ML SnSe (structure type: SnS), at -4% biaxial strain, in a form that is relaxed from a start with the two planes slid opposite ways, and the metals close together between the chalcogens, on the polar form's lattice | r²SCAN (remark: not checked against measurements) | relative energy E_rel with the polar configuration as reference 207.29 meV per 4-atom cell
diffusion of the interstitial C along the coincidence interface of C54 TiSi2(001) with Ta-terminated WC-type TaN(0001), surface unit cell ratio 7:19, rotation angle 4.2°, TaN strain -1.2% and -1.8%, axis convention a < b < c | GGA-PBEsol (remark: the same calculation in r2SCAN missed its lab check; an idealized interface; not relaxed in its magnetic state) | migration energy barrier in the [110] direction 1.84 eV | migration energy barrier for the in-plane direction perpendicular to [110] 1.84 eV | lowest-direction migration energy relative to bulk 0.90 eV | migration barrier in the easiest direction minus the bulk's, plus the segregation energy -1.30 eV
β-Si3N4, vanadium incorporated on the Si sublattice, defects of charge +1 at 1×10²⁰ cm⁻³, no scattering by free electrons or holes, mean over crystal directions | PBEsol (partly with r2SCAN force constants) + T-matrix and Boltzmann transport (remark: the same calculation in r2SCAN missed its lab check on dopants that give free carriers; the defect's scattering is probably a little low; this method makes the pure crystal's conductivity far too high) | phonon thermal conductivity at 300 K with defect-induced force-constant changes but no mass difference 121 W/m·K
single S adatom on the Zn(0001) surface | RPBE (remark: the same calculation in r2SCAN+rVV10 missed its lab check on barriers) | ΔE_hop, easy direction 0.304 eV
diffusion of the substitutional S–V_Al complex along the [1-10]-axis Σ3 (112) symmetric tilt grain boundary of IrAl (CsCl type) | GGA-PBEsol (remark: not checked against measurements) | ΔE_seg (reference: same defect in bulk IrAl, negative = segregation favored) -0.85 eV
the reaction CCHNH* → CCHN* + H* on Co/Si-terminated CoSi2(110) | RPBE//rev-vdW-DF2 (remark: not checked against measurements) | reaction energy at infinite separation of the adsorbed species 0.22 eV
a-InGaZnO (In:Ga:Zn = 1:4:1), Ga atom (bonded to 5 O; 3.58 Å from the defect) at an O vacancy (charge +2; the missing O was bonded to 2 In and 1 Ga; nearest metals In at 2.3 Å, Ga at 2.7 Å, In at 2.8 Å, Ga at 3.1 Å and Ga at 3.3 Å) | HSE06 on r2SCAN geometries (remark: such values missed their lab check; a learned potential made the glass; the sign means little, as η is near 1) | NQCC C_Q for Ga-71 15.1 MHz
PbZrO3 in Pbam, Ge on Pb's site, on the 4g site with 4 O neighbours at a mean 2.50 Å | G0W0@r2SCAN + r2SCAN relaxation energies (remark: the host's gap is unsure; not converged with the cell's size; not checked against measurements) | (2+/0) transition level above the valence band 1.79 eV
α-Al2O3 in R-3c, Hf on Al's site next to Zn on Al's site, charge -1, spin 1/2, about C1 symmetry, nucleus: Al with 6 O at 1.81 to 2.00 Å, 3.27 Å from the atom with the most spin | r2SCAN on HSE06 geometries (remark: the isotropic part lacks core polarization) | isotropic ²⁷Al HFCC 11.6 MHz | ²⁷Al dipolar hyperfine coupling b (A_∥ = a_iso + 2b) 0.69 MHz
HfF4(100) facet, ligand transfer F* + HBr → Br* + HF, which hands Br to a top Hf atom (originally bonded to 6 F), A = 1.52 nm² per surface cell | HSE06-D3(BJ)//r2SCAN+rVV10 (remark: r2SCAN+rVV10 missed its lab check on barriers; a lower path may exist) | forward activation barrier starting from the adsorbed reactant 0.59 eV | apparent activation barrier relative to the separated reactants -0.01 eV | reverse activation energy from the adsorbed products 0.26 eV
gaseous AlH3(PH3), name: trihydrido(phosphine)aluminium | G0W0@ωB97X-D3(BJ)//ωB97X-D3(BJ) | E_B of occupied level 1 (numbered from the HOMO, degenerate levels grouped) 10.5 eV
perovskite BaZrO3 with 2 Bi for Ba and 1 Ba vacancy in 8 formula units, lowest arrangement found, stress-free, space group P4mm, pseudocubic axes a ≤ b ≤ c, single domain at 0 K and fixed strain | GGA-PBEsol (remark: the same calculation in r2SCAN+rVV10 missed its lab check; the cell is polar, so this may be a frozen ferroelectric's response) | average static dielectric constant 30.6 | static ε_r (E ∥ a) 31.8 | static permittivity in the b direction 31.8 | static permittivity parallel to the c axis 28.2
Ga vacancy near the HfO2/GaAs(110) interface, 5.0 Å into GaAs from interface 2, lower (110) face of GaAs against HfO2, site bonded to 4 As | TASK (remark: one site in one model; a metastable level in HSE06; a broken-symmetry spin state; the same calculation in HSE06 missed its lab check) | E_t − E_v (-1/-2), GaAs 0.31 eV
ordered In0.5Al0.5P in P-4m2, interstitial Fe atom (Fe_i) | r2SCAN with HSE06 band edges (remark: a lower state may be missing; less sure for a partly filled d or f shell) | (2+/1+) double donor level above the valence band 0.66 eV | (2+/1+) double donor level below the conduction band 1.60 eV | (1+/0) donor level above the valence band 1.55 eV | (1+/0) donor level below the conduction band 0.71 eV
Pt(CH3)2(CO)2 + HCOOH → Pt(HCOO)(CH3)(CO)2 + CH4 (gas-phase protonolysis) | ωB97X-D3(BJ) | new Pt–O bond length in the first product 2.02 Å | Pt–O Mayer bond order in the first product (new bond) 0.57 | Pt Hirshfeld charge (first product) 0.35 e | new H–C bond length in the second product 1.10 Å | MBO of the newly formed H–C bond in product 2 1.00
BAs (space group F-43m) doped with Ge to 2.3×10²¹ cm⁻³ (6.25% substitution of B), regularly spaced neutral dopants, constrained to the pristine r2SCAN cell, no SO coupling | TASK on r2SCAN geometries (remark: the same calculation in HSE06 missed its lab check) | calculated change in E_g on adding as many electrons to the undoped host in jellium -0.040 eV | electron optical mass in the jellium-doped pure host at equal carrier density 0.386 m_0 | unscreened plasma energy ħω_p of the undoped host at the same electron density in jellium 2.85 eV